CsPdScCl$_6$ (space group P312); r²SCAN+rVV10; effective density of valence states at 300 K: 6.5e+20 per cm³; distance to the next valence band of its spin: 0.00 eV; distance to the valence top of the other spin: 0.76 eV
Li$_6$CrBr$_8$ (space group I4/mmm); r²SCAN+U; effective density of valence states at 300 K: 5.2e+19 per cm³; distance to the next valence band of its spin: 1.29 eV; distance to the valence top of the other spin: 1.99 eV
TlCuIF$_2$ (space group P2$_1$/m); r²SCAN; effective density of valence states at 300 K: 3.8e+19 per cm³; distance to the next valence band of its spin: 0.07 eV; distance to the valence top of the other spin: 0.12 eV
NaMgNpBr$_6$ (space group P$\bar{3}$1c); r²SCAN+rVV10; effective density of valence states at 300 K: 9.5e+20 per cm³; distance to the next valence band of its spin: 0.00 eV; distance to the valence top of the other spin: 1.77 eV
C$_{16}$H$_{18}$CuO$_{10}$ (space group P$\bar{1}$); r²SCAN+rVV10; effective density of valence states at 300 K: 8.8e+20 per cm³; distance to the next valence band of its spin: 0.59 eV; distance to the valence top of the other spin: 0.27 eV
Rb$_2$CuCl$_4$·2H$_2$O (space group P4$_2$/mnm); r²SCAN; effective density of valence states at 300 K: 3.8e+19 per cm³; distance to the next valence band of its spin: 0.21 eV; distance to the valence top of the other spin: 0.17 eV
CePuCl$_6$ (space group P$\bar{6}$); r²SCAN+U; effective density of valence states at 300 K: 1.2e+21 per cm³; distance to the next valence band of its spin: 0.10 eV; distance to the valence top of the other spin: 1.75 eV
WSb3(PO4)6 (space group R3); r²SCAN+U; effective density of valence states at 300 K: 6.1e+20 per cm³; distance to the next valence band of its spin: 0.70 eV; distance to the valence top of the other spin: 0.77 eV
EuGdV$_2$O$_8$ (space group I$\bar{4}$m2); r²SCAN; effective density of valence states at 300 K: 1.6e+21 per cm³; distance to the next valence band of its spin: 0.00 eV; distance to the valence top of the other spin: 0.00 eV
BaPaBr$_6$ (space group C2/m); r²SCAN+rVV10; effective density of valence states at 300 K: 2.4e+21 per cm³; distance to the next valence band of its spin: 2.13 eV; distance to the valence top of the other spin: 2.15 eV
NpMo$_2$O$_6$ (space group P4$_2$/mnm); r²SCAN+U; effective density of valence states at 300 K: 1.3e+20 per cm³; distance to the next valence band of its spin: 0.00 eV; distance to the valence top of the other spin: 2.45 eV
K3TlPu2Se6 (space group C2/m); r²SCAN+rVV10; effective density of valence states at 300 K: 1.4e+20 per cm³; distance to the next valence band of its spin: 0.33 eV; distance to the valence top of the other spin: 0.05 eV